Calculated properties

monoclinic ZrO₂, (Ga_Zr + Y_Zr) complex, q = -2; r2SCAN meta-GGA; average Bader charge of 2 O atoms 3.1 Å from the defect center -1.32 e; net atomic charge from Bader analysis for one Zr atom 3.1 Å from the center of the defect 2.66 e; net atomic charge from Bader analysis for one O atom 3.2 Å from the center of the defect -1.36 e; net atomic charge from Bader analysis for one O atom 3.3 Å from the center of the defect -1.31 e; net atomic charge from Bader analysis for one O atom 3.5 Å from the center of the defect -1.34 e; net atomic charge from Bader analysis for one O atom 3.9 Å from the center of the defect -1.37 e
bare (101̄0) facet of hexagonal wurtzite ZnO, C atom (in C2H5; bonded to 2 H and C, and to Zn of the surface) of the adsorbed product of the step ZnEt2 → ZnEt* + Et*, surface coverage 0.75 nm⁻²; r2SCAN on r2SCAN+rVV10 geometries (remark: the product may have lower forms); Bader charge on C in the ground state -0.27 e; final-state partial charge on C from Bader analysis, including the charge of the core hole -1.11 e; adsorbate's uptake of Bader electrons in response to core ionisation (overstates the charge transfer) 0.41
amorphous In-Ga oxide (In:Ga = 2:1), O atom (of a hydroxyl; neighbours In at 2.16 Å (which has 5 O), In at 2.21 Å (6 O); H at 0.971 Å; 0.97 Å from the defect) at interstitial H (charge -1; as a hydroxyl; nearest metals In at 2.8 Å, In at 2.9 Å, Ga at 2.9 Å, In at 3.0 Å and In at 3.1 Å); r2SCAN meta-GGA (remark: such values missed their lab check; a learned potential made the glass; metals trap two of the electrons, and in HSE06 such forms are almost never as stable as charge +1; includes a lasting rearrangement of the glass; the sign means little, as η is near 1); ¹⁷O quadrupolar coupling constant C_Q -6.09 MHz; quadrupole asymmetry parameter η 0.88
pre-reactive complex for gas-phase ligand exchange between NiHCl and AlH₃ to form NiH₂ and AlH₂Cl, triplet electronic state; ωB97X-D3(BJ); sum of atomic spin populations over the first reactant 1.85
gaseous Li(MeCp), name: (methylcyclopentadienyl)lithium; binary-encounter-Bethe (BEB) theory on G0W0 levels//ωB97X-D3(BJ) (remark: not checked against measurements); Maxwellian electron-impact ionization rate coefficient at Te = 2 eV 1.2e-15 m³/s; Maxwellian electron-impact ionization rate coefficient at Te = 3 eV 6.7e-15 m³/s; Maxwellian electron-impact ionization rate coefficient at Te = 5 eV 3.3e-14 m³/s; Maxwellian electron-impact ionization rate coefficient at Te = 10 eV 1.4e-13 m³/s
transition state for diffusion of N into the Si-terminated hexagonal MoSi2(10-11) surface, 5.6 N/nm² (4/cell), weakest-bound adatom, surface ↔ subsurface (≤ 2.15 Å deep), most stable site of each, rest on the surface; rev-vdW-DF2 (remark: the layer reconstructs the surface, and other reconstructions may be lower; a whole plane shifted sideways, so it may depend on the slab's size; the saddle leads to a state with another adatom moved); N vibrational frequency (lower of two transverse modes, frozen lattice) 491 cm⁻¹; vibrational wavenumber of N in the frozen host (upper of two modes normal to the path) 793 cm⁻¹
surface reaction CH₃N(CH)CHC(CH₂)O(a) → CH₃NCHC(CH₂)O(a) + CH(a) on NiSi(010) terminated by both Ni and Si atoms (cell with b < a < c); harmonic transition-state theory on r2SCAN+rVV10//rev-vdW-DF2 (remark: the same calculation in rev-vdW-DF2 missed its lab check on barriers); log10(k1/s⁻¹), forward step, T = 200 °C 0.5; log10(k1/s⁻¹), forward step, T = 300 °C 2.6; log10(k1/s⁻¹), forward step, T = 400 °C 4.1; log10 of the site-normalized backward rate constant in s⁻¹ at unit coverages, 300 °C -5.8
SiO₂ on polar 4H-SiC surfaces, C atom (bonded to 1 C at 1.56 Å and 3 Si at 1.91 to 1.94 Å; 1.7 Å from the defect's centre; 6.3 Å into the 4H-SiC from the interface at the Si face (0001) of 4H-SiC) at a Si vacancy (charge +1; spin moment 1 μB; 5.8 Å into the 4H-SiC from the interface at the Si face (0001) of 4H-SiC) in a stack; HSE06 ΔSCF (remark: atoms' shifts narrowly missed their lab check; one small model of the interface; the mean of any spin-split line; atoms move off their sites); XPS binding-energy shift of C 1s from the same atom's defect-free value 1.08 eV
amorphous Ga₂O₃, O atom (bonded to 3 Ga; 3.76 Å from the defect) at an O vacancy (charge 0; the missing O was bonded to 2 Ga; nearest metals Ga at 1.4 Å, Ga at 1.6 Å, Ga at 2.7 Å, Ga at 3.6 Å and Ga at 3.6 Å); r2SCAN meta-GGA (remark: not checked against measurements; a learned potential made the glass; with the core hole its sign may differ); O 1s binding energy shift in the initial-state approximation, relative to the O mean in the pristine film -0.18 eV; change in the atom's initial-state O 1s binding energy on introducing the defect -0.01 eV
AlH3(N(CH3)3) adsorbed on Al/Ni-terminated NiAl(110) precovered with 1.2 iPr-dad per nm², 1.64 nm² cell, iPr-dad: 1,4-diisopropyl-1,4-diazabutadiene; optB88-vdW//rev-vdW-DF2 (remark: the same calculation in rev-vdW-DF2 missed its lab check on clean surfaces); Ead (negative = bound) -1.72 eV
amorphous mixed oxide of indium, gallium and zinc in the atomic proportions 1:1:4, O atom (bonded to 3 Zn; 3.50 Å from the defect) at an O vacancy with one H 2.9 Å away (charge -1; as H on metal; the missing O was bonded to 4 Zn; the metals nearest to the vacant site are Zn at 1.1 Å, Zn at 1.6 Å, Zn at 2.2 Å, Zn at 3.2 Å and Zn at 3.3 Å); LAK on r2SCAN geometries (remark: such values missed their lab check; a learned potential made the glass; metals trap two of the electrons, and in HSE06 such forms are almost never as stable as charge +1; includes a lasting rearrangement of the glass); ¹⁷O quadrupolar coupling constant C_Q 4.00 MHz
near-interface O interstitial in the o-HfO₂(100)/a-SiO₂ stack, on the a-SiO₂ side, 1.2 Å from interface 1, bonds: 2 O at charge +2, 1 Hf and 1 Si at charge -2; HISS (remark: one site in one model; includes a wider rearrangement of the stack; the defect moves or rebonds away from this site; its depth differs with its charge; the same calculation in HSE06 missed its lab check); Et − EV (+2/+1, o-HfO₂) 1.21 eV; Et − EV (+1/0, o-HfO₂) 2.31 eV
the reaction Al(C2H5)3* → Al(C2H5)2* + C2H5* on Al-terminated γ-TiAl(110) precovered with 7.3 Br per nm², 1.37 nm² cell; RPBE//rev-vdW-DF2 (remark: the layer has a lower arrangement that the search missed; the saddle has no imaginary mode on a rigid slab; the surface itself rearranges; may include a further rebuilding of the surface; the saddle is mainly another motion than the bond's breaking; the clean surface's value is doubtful; it binds differently on the clean surface); difference in gas-referenced transition-state energy between the covered and clean surfaces (covered − clean) 0.31 eV
the reaction 1.362 W(s) + HCHO(g) → 0.02128 W17O47(s) + WC(s) + H2(g); r2SCAN+rVV10//rev-vdW-DF2 (remark: not checked against measurements); ZPE-uncorrected reaction energy (electronic energies only) -2.53 eV; ΔG_rxn (200 °C, each gas at 1 bar) -2.37 eV; ΔG_rxn (300 °C, each gas at 1 bar) -2.31 eV; ΔG_rxn (400 °C, each gas at 1 bar) -2.25 eV
pristine α-Al₂O₃(0001), C atom (bonded to 3 H and B, and to Al of the surface) of intact adsorbed BMe3, surface coverage 0.73 nm⁻²; PBEsol ΔSCF on r2SCAN+rVV10 geometries (remark: not checked against measurements); core-level C 1s binding-energy shift (relative to C bonded to 3 H and B in gaseous BMe3) -0.17 eV
SiO₂ film on the GaN(11̄00) substrate, N vacancy (charge +3; 4.4 Å into the GaN from the interface; nearest its centre are Ga at 2.4 Å, Ga at 2.4 Å and Ga at 2.4 Å) in a stack; PBEsol on HSE06 geometries (remark: atoms' shifts narrowly missed their lab check; one small model of the interface); initial-state contribution to the defect-induced N 1s binding-energy shift ΔEB of an individual atom 3.2 Å from the defect center (algebraically largest of 3 distinct shifts at that distance) 1.59 eV; initial-state contribution to the defect-induced Ga 2p binding-energy shift of an atom 3.2 Å from the defect's center 1.38 eV; mean initial-state N 1s core-electron binding energy shift (ΔCEBE) induced by the defect on 2 atoms lying 3.3 Å from its centre 1.50 eV
free-standing (201) slab of antipolar orthorhombic (Pbca) HfO₂ with 8 cation layers, indexed in a 10.0 × 5.2 × 5.0 Å basis, double-sided H₂O adsorption, 6 per side per 74 Å² cell; one-shot HSE06 on r2SCAN+rVV10 orbitals and geometries (remark: not checked against measurements; some molecules are loosely bound and turn easily; sensitive to the arrangement of H; the k-mesh can miss a band edge); energy from the valence band maximum to the vacuum level (average of both surfaces) 7.42 eV; EA (average of both surfaces) 1.34 eV; calculated band-gap energy (counting any surface states) 6.09 eV
aqueous oxidation of the Ge-Ge bond of GeH3-GeH3 (a cluster model of germanium) by H2O2 with NH3, 3 extra explicit H2O, preassociated etchant at 1 mol/L, concerted oxidation; PBE0-D3(BJ)/SMD//B3LYP-D4 (remark: this method missed its lab check; ωB97M-V's barriers for Ge and SiGe are far above those from measured etch rates); Gibbs energy of activation at 25 °C taken as the largest increase from the reactants or any preceding minimum 133.5 kJ mol⁻¹; log10 of the pseudo-first-order Eyring rate constant per bond in s⁻¹ at 25 °C and 1 mol/L preassociated etchant -10.6
4-atom palladium cluster supported on bare β-Si₃N₄(0001), lowest total energy among the structures sampled, no cluster-surface reaction; HSE06+D3(BJ)//r2SCAN+rVV10 (remark: the same calculation in r2SCAN+rVV10 missed its lab check; a much lower form may have been missed; the surface is metastable, as it has a lower form); energy per atom to break the cluster up completely into isolated adatoms on the surface 0.07 eV; cohesive energy per atom of the adsorbed cluster, including its bonding to the surface, vs. free atoms (positive = bound) 3.83 eV; dissociation energy into adsorbed 2-atom and 2-atom clusters 0.04 eV
otherwise clean Si(001)-2×1, with its top layer of Ge, reaction Ga(C2H5)2* → GaC2H5* + H* + C2H4(g) (β-hydride elimination; the group's β H atom goes to a surface Ge atom that is three or more bonds from its site) at the two atoms of one dimer (Ge-Ga(C2H5)2 and Ge-H), 2.36 nm² cell; HSE06-D3(BJ)//r2SCAN+rVV10 (remark: not checked against measurements; the surface rearranged as it relaxed); reaction energy to the separated products 0.73 eV; reaction energy to the adsorbed products, before desorption 0.26 eV; desorption energy E_des of the gaseous product 0.47 eV
non-crystalline In-Ga oxide of metal composition In:Ga = 3:1, O atom (bonded to 3 In and 1 Ga; 3.44 Å from the defect) at interstitial H (charge -1; as a hydroxyl; nearest metals In at 2.4 Å, In at 2.6 Å, In at 2.8 Å, In at 2.8 Å and In at 3.5 Å); r2SCAN meta-GGA (remark: such values missed their lab check; a learned potential made the glass; it may ionize in a larger cell; metals trap two of the electrons, and in HSE06 such forms are almost never as stable as charge +1; includes a lasting rearrangement of the glass); ¹⁷O quadrupolar coupling constant C_Q 3.16 MHz; quadrupole asymmetry parameter η 0.21
a Zn vacancy with added H near the interface of amorphous Al2O3 on ZnO(11-20), 2.3 Å into the ZnO from interface 1; HSE06 hybrid DFT (remark: one site in one model; this method missed its lab check); +2/+1 CTL relative to the ZnO VBM 0.65 eV; +1/0 CTL relative to the ZnO VBM 0.98 eV; 0/-1 CTL relative to the ZnO VBM 1.02 eV
amorphous InGaZnO4 with 6.9 OH per nm², surface O atom (bonded to 2 Ga, and to Sn of the adsorbate; 1.6 Å below the adsorbate-free surface's top heavy atom) beside the adsorbed product of the step O-SnBr3* + H2O → O-SnBr2(OH)* + HBr (earlier: SnBr4 binds at O-H and loses Br as HBr), coverage 0.86 per nm²; r2SCAN on r2SCAN+rVV10 geometries (remark: one small patch, and a learned potential made the glass; the surface is metastable, as it has a lower form; the product may have lower forms); Bader charge on O in the ground state -1.29 e; final-state partial charge on O from Bader analysis, including the charge of the core hole -0.79 e
4H polytype of SiC (P6₃mc) in which magnesium occupies 1.56% of the silicon sites (7.6×10²⁰ dopants per cm³), neutral dopant in a periodic supercell, quasi-cubic site with 4 C neighbors, undoped r2SCAN lattice parameters, 3m site symmetry, without SOC; TASK on r2SCAN geometries (remark: not checked against measurements); calculated band gap Eg of the undoped host 2.955 eV